DFT results

formula & space group & case & method & calculated E_g [eV] \\
\hline
Li2TiN2 & P-3m1 & uniaxial ε_[1-100] = +2.4%, ε_⊥ = 0 & DD-RSH-CAM & 2.2 \\
FrCs2I3F6 & C2/m & - & HSE06 & 4.0 \\